Task: estimate the r2SCAN+D3(BJ)-ATM result for a N-on-O substitution in La5Si3O (Fmmm, orthorhombic) (1-in-4 replacement).
Answer: substitution energy 3.1 eV

Q: What does DFT (PBEsol) give for a Te-on-Se substitution in PbSnSSe (P2_1/m, monoclinic) (1-in-8 replacement)?
A: The substitution energy is 0.5 eV.